DFT results

We ran r2SCAN+rVV10 on non-crystalline La0.88Ti0.12O1.56 (remark: a learned potential made the glass) and found that its average Born dynamical charge of lanthanum is 4.11 e, its average Born dynamical charge of oxygen is -2.62 e and its average Born dynamical charge of titanium is 3.91 e.
We ran r2SCAN+rVV10 on non-crystalline Si0.66C0.08N0.26 (density 2.588 g/cm³) (remark: a learned potential made the glass; this method failed its lab check; its conductivities tend to be low) and found that its Allen–Feldman thermal conductivity κAF at T = 100 K is 0.442 W/m-K, its Allen–Feldman thermal conductivity κAF at T = 150 K is 0.636 W/m-K, its Allen–Feldman thermal conductivity κAF at T = 200 K is 0.761 W/m-K, its Allen–Feldman thermal conductivity κAF at T = 250 K is 0.841 W/m-K, its Allen–Feldman thermal conductivity κAF at T = 400 K is 0.956 W/m-K and its Allen–Feldman thermal conductivity κAF at T = 500 K is 0.989 W/m-K.